Zr$_2$Ti$_4$Au$_3$N$_3$ (C2/c) by r²SCAN → E$_{form}$ -1.24 eV per atom